DFT results

When CoSi (P213) is measured, the density is 6.56 g/cm³ (300 K). Calculations on FeSi-type CoSi with r2SCAN+rVV10 yield a density of 6.90 g/cm³, an energy above competing phases of -111 meV/atom, a cohesive energy of 5.41 eV/atom and a states at Fermi level of 0.14 per eV per atom.

Calculations on RbPd3O6 (C2/m) with r²SCAN yield a density of 5.02 g/cm³, an energy above competing phases of -5 meV/atom and a cohesive energy of 3.74 eV/atom.